Task: estimate the HSE06 result for BaSi7P10 in P1 (+1.6% biaxial strain in the (001) plane, other dimensions held).
Answer: mean distance to the nearest neighbour 2.300 Å, shortest distance from P to its first shell of neighbours 2.193 Å and longest distance from P to its first shell of neighbours 2.326 Å

Task: estimate the GGA-PBEsol result for monoclinic Sn2Cr3S8 in C2/m (same cell size and shape as Sn2Cr3Se8).
Answer: mean distance to the nearest neighbour 2.431 Å and mean distance from the S site to its first shell of neighbours 2.530 Å

Q: What does r²SCAN give for tetragonal LuCoNiAs2 in P4/nmm (same cell size and shape as LaCoNiAs2)?
A: The mean distance to the nearest neighbour is 2.539 Å and the mean distance from the Lu site to its 18 nearest neighbours is 3.223 Å.

Q: What does r²SCAN give for orthorhombic Nb3Ru5Ir4 in Pmmm (same cell size and shape as Nb3Ru5Co4)?
A: The mean distance to the nearest neighbour is 2.649 Å and the mean distance from the Ir site to its 12 nearest neighbours is 2.662 Å.